Calculated properties

r2SCAN meta-GGA run on ordered Si2.5Ge1.5C (space group I-4m2), +1% (001) biaxial strain finished: calculated band-gap energy = 0.00 eV
HSE06@PBE run on ilmenite-type MgSiO3, +1.5% (0001) biaxial strain finished: calculated band-gap energy = 7.70 eV [lab value: unstrained MgSiO3 (enstatite, Pbca): band gap 8.8 eV (300 K, normal-incidence specular reflectance)]
HSE06@PBE run on GaAl2BAs4 (space group Cm) finished: calculated band-gap energy = 0.87 eV
GW (G0W0 from PBEsol) run on trigonal Te (space group P3_221) finished: calculated band-gap energy = 0.44 eV [lab value: band gap 0.34 eV (hexagonal)]
r2SCAN meta-GGA run on Co2Pd3Ni3Ge8 (space group Pm), -0.8% (100) biaxial strain finished: calculated band-gap energy = 0.00 eV
DFT (PBE) run on CsW2S6 (space group Fd-3m) finished: calculated band-gap energy = 0.00 eV
HSE06 hybrid DFT run on ScGaZnO4 (space group R3m), constrained to the InGaZnO4 lattice finished: calculated band-gap energy = 4.00 eV
HSE06 hybrid DFT run on ZrTiS2Se2 (space group P3m1), under biaxial strain of -3% in the (0001) plane, other dimensions fixed (remark: doubtful: the step to a band edge, which was taken from another method's bands, may not hold here) finished: calculated band-gap energy = 0.00 eV